Computed values

Q: What does DFT-LDA give for an atomically thin sheet of P2 Pd3 S8 (space group P-3m1) (thickness of 2 layers)?
A: The cleavage energy Ecl is 0.48 J/m^2.

Q: What does PBE+D3(BJ) give for an atomically thin sheet of Bi1 Sb1 Se1 Te2 (space group R3m) (thickness of 2 layers)?
A: The cleavage energy Ecl is 0.45 J/m^2.

Q: What does SevenNet-l3i5+D3(BJ) (machine-learned potential) give for an atomically thin sheet of Mo1 S1 Se1 (space group P63mc) (thickness of 5 layers)?
A: The cleavage energy Ecl is 0.54 J/m^2.

Q: What does SevenNet-0+D3(BJ) (machine-learned potential) give for an atomically thin sheet of ordered In0.5Ga0.5Se (space group P3m1) (thickness of 2 layers)?
A: The cleavage energy Ecl is 0.30 J/m^2.

Q: What does DFT-LDA give for an atomically thin sheet of ordered PtS0.5Te0.5 (space group R3m) (thickness of 2 layers)?
A: The cleavage energy Ecl is 0.66 J/m^2.

Q: What does r²SCAN+D3(BJ) give for an atomically thin sheet of Bi2 O1 S2 (space group P4/nmm) (thickness of 2 layers)?
A: The cleavage energy Ecl is 0.62 J/m^2.

Task: estimate the PBE+D3(BJ) result for a sheet of GeSe2 (space group P-3m1) (2 layers).
Answer: cleavage energy Ecl 0.38 J/m^2

Task: estimate the PBE+D3(BJ) result for an atomically thin sheet of Mo2 Se6 W1 (space group Cm) (1 layer thick).
Answer: cleavage energy Ecl 0.55 J/m^2

Task: estimate the MACE-MPA-0+D3(BJ) (machine-learned potential) result for an atomically thin sheet of claudetite (As2O3) (space group P21/c) (thickness of 2 layers).
Answer: cleavage energy Ecl 0.44 J/m^2

Task: estimate the PBE+D3(BJ) result for an atomically thin sheet of 3R-NbSe2 (space group R3m) (thickness of 3 layers).
Answer: cleavage energy Ecl 0.64 J/m^2

Task: estimate the PBE+D3(BJ) result for a sheet of NbSnS2Se2 (space group Pm) (3 layers).
Answer: cleavage energy Ecl 0.42 J/m^2

Q: What does rev-vdW-DF2 give for an atomically thin sheet of B1 N1 (space group P-6m2) (1 layer thick)?
A: The cleavage energy Ecl is 0.35 J/m^2.

Q: What does PBE+D3(BJ) give for a sheet of PbZnSe2 (space group R3m) (2 layers)?
A: The cleavage energy Ecl is 0.34 J/m^2.

Task: estimate the rev-vdW-DF2 result for an atomically thin sheet of Cl1 Y1 (space group R-3m) (thickness of 2 layers).
Answer: cleavage energy Ecl 0.23 J/m^2

Q: What does r²SCAN+D3(BJ) give for an atomically thin sheet of Cu1 O2 Sn1 (space group P4mm) (1 layer thick)?
A: The cleavage energy Ecl is 0.32 J/m^2.

Q: What does rVV10 give for a sheet of YBr (space group P-3m1) (3 layers)?
A: The cleavage energy Ecl is 0.30 J/m^2.

Q: What does PBE+D3(BJ) give for an atomically thin sheet of ordered InTe0.5Se0.5 (space group R3m) (1 layer thick)?
A: The cleavage energy Ecl is 0.31 J/m^2.

Q: What does PBE+D3(BJ) give for an atomically thin sheet of ordered In0.5Ga0.5S0.25Se0.75 (space group Cm) (thickness of 2 layers)?
A: The cleavage energy Ecl is 0.31 J/m^2.

Task: estimate the PBE+D3(BJ) result for an atomically thin sheet of Hf3 S5 Se1 (space group Cm) (1 layer thick).
Answer: cleavage energy Ecl 0.39 J/m^2

Task: estimate the PBE+D3(BJ) result for an atomically thin sheet of ordered In0.75Ga0.25Se (space group Cm) (thickness of 2 layers).
Answer: cleavage energy Ecl 0.30 J/m^2

Q: What does PBE+D3(BJ) give for an atomically thin sheet of Se1 Te1 V1 (space group P-3m1) (1 layer thick)?
A: The cleavage energy Ecl is 0.58 J/m^2.

Q: What does DFT-LDA give for an atomically thin sheet of ordered In0.5Ga0.5O (space group R3m) (thickness of 4 layers)?
A: The cleavage energy Ecl is 0.36 J/m^2.

Q: What does PET-OMAD-S+D3(BJ) (machine-learned potential) give for an atomically thin sheet of ordered Hf0.75Ti0.25S2 (space group P-3m1) (thickness of 3 layers)?
A: The cleavage energy Ecl is 0.74 J/m^2.

Q: What does DFT-LDA give for an atomically thin sheet of Mo1 S4 V1 (space group Pmmn) (thickness of 2 layers)?
A: The cleavage energy Ecl is 0.37 J/m^2.

Q: What does PBE+D3(BJ) give for an atomically thin sheet of Janus PtSSe (space group P3m1) (1 layer thick)?
A: The cleavage energy Ecl is 0.64 J/m^2.

Q: What does PBE+D3(BJ) give for an atomically thin sheet of Al1 I2 Ti5 (space group I4/mmm) (1 layer thick)?
A: The cleavage energy Ecl is 0.44 J/m^2.

Task: estimate the rev-vdW-DF2 result for an atomically thin sheet of Cl2 Cr1 O2 V1 (space group Pmm2) (1 layer thick).
Answer: cleavage energy Ecl 0.22 J/m^2

Task: estimate the PBE+D3(BJ) result for an atomically thin sheet of Bi2 Te3 (space group R-3m) (1 layer thick).
Answer: cleavage energy Ecl 0.47 J/m^2

Q: What does PBE+D3(BJ) give for a sheet of BiSbTe3 (space group R3m) (2 layers)?
A: The cleavage energy Ecl is 0.47 J/m^2.

Task: estimate the MACE-MPA-0+D3(BJ) (machine-learned potential) result for an atomically thin sheet of Br2 Lu1 O2 Sc1 (space group P4mm) (1 layer thick).
Answer: cleavage energy Ecl 0.36 J/m^2

Task: estimate the PBE+D3(BJ) result for an atomically thin sheet of Mo1 S6 W2 (space group Cm) (thickness of 2 layers).
Answer: cleavage energy Ecl 0.56 J/m^2

Task: estimate the PBE+D3(BJ) result for an atomically thin sheet of tetradymite-type Sb2SeTe2 (1 layer thick).
Answer: cleavage energy Ecl 0.45 J/m^2